DFT results

formula  space group  system  method  cubic anharmonic force as a percentage of the harmonic force at classical thermal displacements  percentage contribution of four-phonon processes to the scattering of heat-carrying phonons  tunnelling contribution as a percentage of thermal conductivity
ClLaTe  P4/nmm  at 600 K  r²SCAN+rVV10  23  14  7